Formula  Space group  System  Functional  Remark  CBM effective mass [m_e]
Cl4N4SnTiZr2  Fmm2  -  PBE+rVV10L  -  0.66
GaO4TlZn  R3m  -  PBEsol  -  0.12
MoS3TeW  Pmn2_1  -  GLLB-SC  -  0.62
Cd4Mg4S4SeTe3  Imm2  -  PBEsol  -  0.16
ordered AlP0.6Sb0.4  C2  -  WC  doubtful  0.32
Sb2S3  R-3m  sheet, 3 layers  PBEsol+D3(BJ)  -  0.15
Mg2O2Se2Sn  Cm  -  PBEsol  doubtful: the gap is so narrow that the bands may be inverted  0.22
Mg4ZnCdO6  C2/m  -  PBEsol  -  0.28
Al2O6ScY  Imm2  -  PBEsol  -  1.43
Mg4O8SiSn  F-43m  -  r2SCAN+D3(BJ)-ATM  -  0.36
TaNbAs2O10  P4mm  -  LDA  -  0.75
CdF4Sr  P4/mmm  -  PBE  -  0.50
GeHfN8Si3Sn  Pm  -  mBJ  -  0.44
GaAl4P5  Imm2  -  PBE  doubtful  0.34
GaAl4Sb5  R3m  -  LDA  -  0.06
ordered Ti0.5Zr0.5O2  P2_1  -  r²SCAN  doubtful  4.24